DFT results

MgCdZn2Se4 (Pmm2) was studied in PET-OMat-S (machine-learned potential), where its formation energy equals -0.81 eV/atom.
Sc2GeN (P6_3/mmc) was studied in MS-PBEl, where its formation energy equals -1.30 eV/atom.
Within PET-OMAD-S (machine-learned potential), half-Heusler ZrIrSb is found to have a bulk modulus of 172 GPa.
Cu2ZnSnS4 (copper zinc tin sulfide) (P-42c) was studied in DD-RSH-CAM, where its calculated smallest direct gap equals 1.678 eV.
Within PET-OMat-S (machine-learned potential), Ag2SnSeTe2 (Cmc2_1) is found to have a bulk modulus of 38 GPa.
TiW2Ru (Immm) was studied in r²SCAN+rVV10, where its volume equals 15.1 Å³/atom.
TiSiC2 (R3m) was studied in r²SCAN (remark: without LO-TO splitting), where its highest zone-center phonon frequency equals 768 cm-1.
WMoSi2 (tungsten molybdenum silicide) (P4mm) was studied in GGA-PBEsol, where its formation energy equals -0.41 eV/atom.
Within LDA, the V-In compound V3In (Pm-3n) is found to have a net magnetic moment of 0.00 μB/atom.
Pb3Zr2HfO9 (lead zirconium hafnium oxide) (P3m1) was studied in SevenNet-0+D3(BJ) (machine-learned potential), where its bulk modulus equals 127 GPa.
LiK2BiBr6 (lithium potassium bismuth bromide) (R-3) (on the lattice of LiK2BiCl6) was studied in HISS, where its calculated band gap equals 4.39 eV.
Within GGA-PBEsol, the Ba-Cu-In compound BaCuIn (P-6m2) is found to have a lowest optical phonon at the zone centre (negative if imaginary) of 90.38 cm⁻¹.
CsBrF6 (R-3m) (+0.75% biaxial strain in the (11-20) plane) was studied in PET-OMat-S+D3(BJ) (machine-learned potential), where its energy relative to the unstrained cell equals 0.132 meV/atom and its mean in-plane stress, positive in tension equals 0.155 GPa.
BaCaAgAuBi2 (C2/m) was studied in PET-OMat-S (machine-learned potential), where its formation energy equals -0.65 eV/atom.
Sr4TeSI2 (P2/m) was studied in r²SCAN, where its lowest optical phonon at the zone centre (negative if imaginary) equals 52.76 cm⁻¹.
Within SG4, rhombohedral perovskite lanthanum aluminum oxide (-4.5% biaxial strain in the (0001) plane) is found to have an energy relative to the unstrained cell of 66.95 meV/atom and a mean in-plane stress, positive in tension of -23.68 GPa.
Within r²SCAN+rVV10, NiO2 (nickel dioxide) (P6_3mc) (-0.75% biaxial strain in the (0001) plane) is found to have a calculated smallest direct gap of 1.652 eV.
Cd5STe4 (I-4) was studied in Stillinger-Weber (force field), where its volume equals 32.0 Å³/atom.
Within r²SCAN, RuCu2Al2 (Cm) is found to have an electron-phonon coupling constant λ of 0.282 and an electrons' mean free path at 300 K of 7.623 nm.
Within GGA-PBEsol, Sr2Mn2OTe2F2 (I4/mmm) (-1.5% uniaxial strain along [110]) is found to have a largest spin moment on one atom of 3.722 μB, an energy relative to the unstrained cell of 1.141 meV/atom and a uniaxial stress, positive in tension of -1.293 GPa.
the Y-Ag-Au-In compound Y3AgAuIn (I4/mmm) was studied in HSEsol, where its density of states within about 0.4 eV of the Fermi level equals 0.501 states/eV per atom and its energy of mixing from Y3Ag2In and Y3Au2In in the P4/mmm structure equals -4.333 meV/atom.
Within r²SCAN, LaRu2Zn2C (P4/mmm) is found to have a density of states within about 0.2 eV of the Fermi level of 0.470 states/eV per atom.
BiInSb2Se6 (Cm) was studied in v2-sregTM (remark: doubtful), where its hole mass (harmonic mean over directions) equals 0.418 m_e.
Within r²SCAN, TiMo3 (Immm) is found to have an electron-phonon coupling constant λ of 0.320 and an electrons' mean free path at 300 K of 11.09 nm.
Within r²SCAN, Sr2CN2F2 (P-3m1) is found to have a static dielectric constant of 6.7.
Within AM05, the Ta-Mo compound Ta4Mo (P-1) is found to have a volume of 17.1 Å³/atom.
CsKH2 (R3m) was studied in B3LYP, where its calculated smallest direct gap equals 4.123 eV.
Within HSE06, RuPt3 (Pmmm) is found to have a density of states within about 0.2 eV of the Fermi level of 0.883 states/eV per atom and a mean Fermi velocity of 4.431 10⁵ m/s.
Al5P3As2 (I-4m2) was studied in r²SCAN, where its formation energy equals -0.70 eV/atom.
Within rev-vdW-DF2, the Mg-Sc-Pd compound Mg2ScPd2 (C2/m) is found to have a volume of 17.6 Å³/atom.
Within GGA-PBEsol, MgPb4Te2S2Se (C2/m) is found to have a hole mass (harmonic mean over directions) of 0.166 m_e, a shear modulus (Hill average) of 24.03 GPa, a Young's modulus (Hill average) of 62.22 GPa, a highest zone-centre vibration of the computed cell of 230.6 cm⁻¹, a Poisson's ratio (Hill average) of 0.295 and a longitudinal speed of sound in a polycrystal of 3.310 km/s.
Measurements on TiAl3 (phase not stated) find a band gap of 0 eV (metallic, no gap). TiAl3 (titanium trialuminide) (Pmmm) was studied in r²SCAN, where its calculated band gap equals 0.00 eV.